First-principles data

When Ni3CuMo2Ti6 in I4mm is calculated with AM05 (remark: doubtful: it includes the strain energy of another functional's geometry), the ΔE_mix vs. P4/mmm Ti3MoCu2 and P4/mmm Ti3MoNi2 is 2.598 meV/atom.